Calculated properties

According to transition-state theory on rev-vdW-DF2//r2SCAN+rVV10 (no better than guessing on published processes), the initial uptake of MoCl5 after the inhibitor pyridine (100 Pa; a layer with a one-molecule gap in each cell wherever it stays) on bare TiN(100) surface versus an amorphous SiO2 surface with 4.1 OH per nm² (precursor at 10 Pa) (remark: this method missed its lab check on sticking probabilities; first steps on ideal surfaces, not a film's selectivity; one patch of a glass that a learned potential made; the limits are for a further step that takes 1 s or no time; the slab has a lower form; this approach missed its lab check on selectivity; uptake on SiO2 may be too low; uptake on TiN(100) may be too high) has a lower-bound log₁₀ uptake-rate ratio, TiN(100)/SiO2, at 400 °C of -7.2 and an upper limit of log10 of the uptake rate on TiN(100) over that on SiO2 at 400 °C of 2.5.